DFT results

- Sc3RhAu2 (P4/mmm), neutral Sc-site vacancy (VSc) (next to 4 Au, 4 Rh and 6 Sc), 24-atom cell, chemical potentials of the pure elements: HSE06 (remark: doubtful: it includes the strain energy of another functional's geometry) formation enthalpy 3.10 eV